formula & system & functional & remark & mode-averaged phonon scattering rate at 2 THz due solely to defect-induced mass disorder [ns⁻¹] & mode-averaged phonon scattering rate at 3 THz due solely to defect-induced mass disorder [ns⁻¹] & mode-averaged phonon scattering rate at 4 THz due solely to defect-induced mass disorder [ns⁻¹] & mode-averaged phonon scattering rate at 6 THz due solely to defect-induced mass disorder [ns⁻¹] & mode-averaged phonon scattering rate at 8 THz due solely to defect-induced mass disorder [ns⁻¹] & mode-averaged phonon scattering rate at 12 THz due solely to defect-induced mass disorder [ns⁻¹] \\
\hline
beta-SiC & point defect Mg$_\text{C}$, charge state 0, off-center Mg resembling a vacancy-interstitial pair, defect density 1e20 cm⁻³ & PBEsol (partly with r²SCAN force constants) + T-matrix and Boltzmann transport & the same calculation in r2SCAN missed its lab check; from a small supercell, whose images affect the defect strongly & 0.015 & 0.082 & 0.29 & 2.2 & 11 & 6.4 \\